According to DFT (r2SCAN), Ga2AlMo3Sb3 (Fmm2) has an average bond length from Ga to its 10 closest atoms of 2.846 Å.